First-principles data

Task: estimate the HSE06 result for K$_{2}$TeCl$_{4}$ (space group No. 139).
Answer: calculated band gap 2.99 eV

Task: estimate the r2SCAN result for the cesium calcium fluoride Cs$_{2}$CaF$_{4}$ (space group No. 139).
Answer: calculated band gap 7.04 eV

Q: What does r2SCAN give for LiKGeS$_{2}$ (space group No. 11)?
A: The calculated band gap is 0.76 eV.

Task: estimate the HSE06 result for KSnP (space group R3m).
Answer: calculated band gap 1.45 eV

Q: What does r²SCAN+rVV10 give for ThHfZr2N4 (space group R3m)?
A: The calculated band gap is 0.00 eV.

Q: What does DD-r²SCANH with spin-orbit coupling give for Ca$_{4}$BiO$_{10}$B$_{3}$ (space group No. 8)?
A: The calculated band gap is 4.91 eV.

Task: estimate the r2SCAN result for the strontium rhodium phosphide SrRh$_{4}$P$_{3}$ (space group No. 123).
Answer: calculated band gap 0.00 eV

Q: What does HSE06 give for ZnAu2SiSe4 (space group I-4)?
A: The calculated band gap is 0.88 eV.

Task: estimate the r2SCAN result for the calcium nickel ruthenium boride Ca$_{3}$Ni$_{6}$RuB$_{2}$ (space group No. 166).
Answer: calculated band gap 0.00 eV

Q: What does HSE06 give for Li3VS4 (space group P-43m)?
A: The calculated band gap is 2.98 eV.

Q: What does HSE06 give for the sodium silver selenide Na$_{4}$Ag$_{2}$Se$_{3}$ (space group No. 71)?
A: The calculated band gap is 2.36 eV.

Q: What does DD-RSH-CAM with spin-orbit coupling give for GeAsS (space group No. 12)?
A: The calculated band gap is 1.08 eV.

Task: estimate the r2SCAN result for the calcium thulium sulfide CaTm$_{2}$S$_{4}$ (space group No. 62) (remark: 4f levels left out).
Answer: calculated band gap 1.92 eV

Task: estimate the HSE06 result for Li2CeP2 (space group P-3m1).
Answer: calculated band gap 1.49 eV

Q: What does DD-r²SCANH with spin-orbit coupling give for the cesium potassium zirconium fluoride CsKZrF$_{6}$ (space group No. 216)?
A: The calculated band gap is 13.30 eV.

Q: What does r2SCAN give for the manganese aluminum boride Mn$_{4}$AlB$_{4}$ (space group No. 71)?
A: The calculated band gap is 0.00 eV.

Q: What does r2SCAN give for the cesium zinc tantalum telluride CsZnTaTe$_{4}$ (space group No. 82)?
A: The calculated band gap is 1.64 eV.

Task: estimate the HSE06 result for YCs$_{3}$Sb$_{2}$O$_{6}$ (space group No. 164).
Answer: calculated band gap 3.80 eV

Q: What does HSE06 give for Ca2HoTaO6 (space group P21/c) (remark: 4f levels left out)?
A: The calculated band gap is 5.70 eV.

Task: estimate the r2SCAN result for DyThN2 (space group R-3m) (remark: 4f levels left out).
Answer: calculated band gap 0.00 eV

Task: estimate the r²SCAN+rVV10 result for BaSnB$_{2}$O$_{6}$ (space group No. 205).
Answer: calculated band gap 4.81 eV

Q: What does G0W0 with spin-orbit coupling give for TiPbGeO$_{5}$ (space group No. 15)?
A: The calculated band gap is 3.68 eV.

Task: estimate the HSE06 result for Cs$_{3}$BP$_{2}$ (space group No. 15).
Answer: calculated band gap 2.50 eV

Q: What does HSE06 give for K$_{2}$B$_{4}$O$_{7}$ (space group No. 2)?
A: The calculated band gap is 6.38 eV.